First-principles data

A defect pair of selenium on a lattice site and arsenic on a lattice site (SeSi–AsSi) in elemental silicon (most favourable atomic arrangement for each defect charge) was studied in r²SCAN, where its (1+/0) CTL above the VBM equals 0.64 eV, its pressure coefficient of the (+1/0) transition level relative to the valence band maximum equals -8 meV/GPa and its ∂(E_CBM − ε(+1/0))/∂P equals -10 meV/GPa. Within r2SCAN+rVV10 with HSE06 band edges, a vanadium-on-aluminum substitution in ordered AlSb0.75As0.25 (#215) (ordered phase of the alloy) (remark: spin-orbit coupling matters here, and is left out; less sure for a partly filled d or f shell; this method missed its lab check) is found to have a (0/1-) CTL above the VBM of 1.11 eV and a (0/1-) CTL below the CBM of 0.32 eV.